Calculated properties

Within r²SCAN, CuGa3AsPTe2 in I212121 is found to have a direction-averaged hole mass m_h (harmonic mean) of 0.166 m₀ and a formation energy referenced to the P-4m2 phases of CuGa3As2Te2 and CuGa3P2Te2 of 0.551 meV per atom.

Cs3Ag3As2 in R-3m was studied in PBEsol+D3(BJ), where its direction-averaged hole mass m_h (harmonic mean) equals 0.939 m₀.